Bi diffusion along the Σ5 (310)[001] symmetric tilt grain boundary in fcc Cu was studied in DFT (PBEsol) (remark: the same calculation in r2SCAN missed its lab check), where its energy difference between substitutional Bi and the most stable state of Bi there equals 0.07 eV and its energy penalty for Bi as an interstitial or interstitialcy relative to its most stable state there equals 0.34 eV.